Formula	Symmetry	Case	Method	Remark	Result	experiment
orthorhombic HfZrCu6	Pmm2, #25	-	r2SCAN	-	lattice constant a 4.411 Å; lattice constant b 5.638 Å; lattice constant c 4.514 Å	-
rhombohedral HfZr5NbN7	R3m, #160	neutral Hf-on-Zr antisite defect (Hf_Zr) (site 1 of 5), 42-atom cell	PBEsol	-	density of states within about 0.4 eV of the Fermi level 0.329 states/eV per atom	-
SrScP	P4/nmm	Cl substituting for P, 1 in 8	r2SCAN	-	density of states within about 0.4 eV of the Fermi level 0.762 states/eV per atom	-
cubic Ni2CuSb	Fm-3m, #225	-	PBEsol	-	density of states within about 0.2 eV of the Fermi level 0.499 states/eV per atom; mean Fermi velocity 6.298 10⁵ m/s	-
tetragonal Pd5Au2Cu	I4/mmm, #139	-	SOGGA	-	density of states within about 0.4 eV of the Fermi level 1.142 states/eV per atom	-
orthorhombic Pd2Cu7AlSn2	Imm2, #44	-	BEEF-vdW	-	density of states within about 0.4 eV of the Fermi level 0.328 states/eV per atom	-
monoclinic Si11C3	Cm, #8	Sb at the Si position (Sb_Si) (site 7 of 11), 1 in 33	MACE-MPA-0 (machine-learned potential)	-	substitution energy 0.91 eV	-
monoclinic RhIn4	P2/m, #10	neutral In self-interstitial (In_i), 30-atom cell	r2SCAN	-	density of states within about 0.4 eV of the Fermi level 0.470 states/eV per atom	-
ZrTaNb9	Cm	-	optB88-vdW	doubtful: it includes the strain energy of another functional's geometry	energy of mixing from Ta2Nb9 and Zr2Nb9 in the C2/m structure 5.831 meV/atom	-
rhombohedral La2PAs	R-3m, #166	(11-20) surface plane, 6.4 Å film	HSE06	-	calculated band gap 0.00 eV	-
HfZr	P-6m2	neutral Zr vacancy, under +3% of biaxial strain in the (0001) plane, 36-atom cell	PBEsol	-	mean outward shift of the defect site's first shell of neighbours -0.032 Å; largest shift of a host atom 0.053 Å	-
rhombohedral AcRhH6	R-3m, #166	Ti at the Rh position (Ti_Rh), 1 in 4	HSE06	doubtful	calculated widest gap near the Fermi level 1.780 eV	-
tetragonal W2Mo	I4/mmm, #139	(100) surface plane, 11.0 Å film	EAM (force field)	-	surface energy 2.84 J/m²	-
Heusler MnCo2Ge	-	Na at the Ge position (Na_Ge), 12.5% Na	r2SCAN	-	density of states within about 0.4 eV of the Fermi level 0.485 states/eV per atom; spin polarisation near the Fermi level 39.34 %; net spin moment of the cell 37.58 μB; largest spin moment on one atom 3.244 μB	-
monoclinic Zn8S5Te3	Cm, #8	Al at the Zn position (Al_Zn) (site 6 of 8), 12.5% Al	HSE06	-	calculated widest gap near the Fermi level 1.462 eV; calculated gap between filled and empty levels 0.000 eV	-
PtAu	P4/nmm	(100) surface, 11.2 Å film	WC	-	calculated band gap 0.00 eV	bulk Au0.5Pt0.5 (alloy): band gap = 0 eV (metallic, no gap)
trigonal HfTi3C2	P-3m1, #164	-	PBEsol	-	elastic constant C33 250.5 GPa; elastic constant C44 22.16 GPa; Poisson's ratio (Hill average) 0.313	-
Sc5Co4Cu	P4/mmm	(110) surface, 4.3 Å film	r2SCAN+rVV10	-	density of states within about 0.2 eV of the Fermi level 1.041 states/eV per atom	-
hexagonal BaRh2In9	P6/mmm, #191	Ge at the In position (Ge_In) (10-fold site), 1 in 18	PBEsol	-	density of states within about 0.4 eV of the Fermi level 0.343 states/eV per atom	-
monoclinic NaLiMnI2Br2	C2, #5	-	r2SCAN+rVV10	-	magnetic moment 0.71 μB per atom	-
monoclinic Sc3Ta2NbC6	C2/m, #12	(010) surface plane, 9.5 Å film	PBEsol	-	work function 3.64 eV	-
tetragonal Ta3In	P4/mmm, #123	-	PBEsol	-	bulk modulus 170 GPa	-
rhombohedral Ru2Ni3Cu2	R3m, #160	Ag at the Cu position (Ag_Cu) (next to 6 Cu and 6 Ni), 25% Ag	r2SCAN+rVV10	-	density of states within about 0.4 eV of the Fermi level 1.025 states/eV per atom; spin polarisation near the Fermi level -37.60 %; largest spin moment on one atom 0.755 μB	-
tetragonal HfNi2B2	I4/mmm, #139	(100) surface plane, 10.2 Å film	HSE06	doubtful: it includes the strain energy of another functional's geometry	surface energy 3.26 J/m²	-
rhombohedral SrMgNiGa	R3m, #160	neutral Ni-on-Mg antisite defect (Ni_Mg), 32-atom cell	WC	-	density of states within about 0.4 eV of the Fermi level 0.662 states/eV per atom	-
rhombohedral PbReF6	R-3, #148	neutral Re self-interstitial (Re_i), 32-atom cell	BEEF-vdW	-	net spin moment of the cell 9 μB; largest spin moment on one atom 2.441 μB	-
Cu3Au-type MnPt3	-	Nb at the Pt position (Nb_Pt), 1 in 24	r2SCAN	-	lattice constant a 3.919 Å; mean distance from the doped site to its 12 nearest neighbours 2.769 Å; change in volume per atom 0.899 %	-
α-ZrI2	-	-	LDA	-	calculated smallest direct gap 0.272 eV	band gap = 0.1 eV (α (β-MoTe2 type), approximate, electrical)
tetragonal PtCuGa4	P4/mmm, #123	-	WC	-	density of states within about 0.2 eV of the Fermi level 0.316 states/eV per atom	-
tetragonal Fe4CoPt2Ni	P4mm, #99	(110) surface plane, 3.8 Å film	PBEsol	-	work function 4.99 eV	-
InGa3P3Sb	P3m1	(11-20) surface, 8.1 Å film	r2SCAN+rVV10+SOC	doubtful: it includes the strain energy of another functional's geometry	surface energy 0.66 J/m²	-
tetragonal Tl4CdHgSi2Te8	P-42m, #111	-	HSE06	-	energy of mixing from Tl2HgSiTe4 and Tl2CdSiTe4 in the I-42m structure 0.046 meV/atom	-